harmonic transition-state theory on RPBE//rev-vdW-DF2 gives the surface reaction CNCO_ads → CN_ads + CO_ads over Ru(10-15) (remark: no saddle was found on the path) a 200 °C forward rate constant, log10(k/s⁻¹) of 13.0, a 300 °C forward rate constant, log10(k/s⁻¹) of 13.1, a 400 °C forward rate constant, log10(k/s⁻¹) of 13.1 and a 300 °C reverse rate constant per site at unit coverages, log10(k/s⁻¹) of 2.3. harmonic transition-state theory on RPBE//rev-vdW-DF2 predicts that the surface reaction SiI2(CH3)2_ads → SiI(CH3)2_ads + I_ads on single-crystal Mo(110) (remark: it probably has a faster way to split; further bonds break past the saddle) has a 200 °C forward rate constant, log10(k/s⁻¹) of 12.0, a 300 °C forward rate constant, log10(k/s⁻¹) of 12.1, a 400 °C forward rate constant, log10(k/s⁻¹) of 12.2, a 300 °C reverse rate constant per site at unit coverages, log10(k/s⁻¹) of 9.8 and a log10 of the reactive sticking coefficient at 300 °C of -3.0.